With r2SCAN, we obtain for cubic NaLa2Sb3O11 [#201] a formation enthalpy of -2.29 eV/atom.
With r2SCAN+U, we obtain for Mg12FeO13 [R-3] a formation enthalpy of -2.92 eV/atom.
With r2SCAN, we obtain for cubic Pt6CuGa [#225] a formation enthalpy of -0.28 eV/atom.
Calculations on LaW2SbO9 [C2/c] with r2SCAN yield a formation enthalpy of -2.49 eV/atom.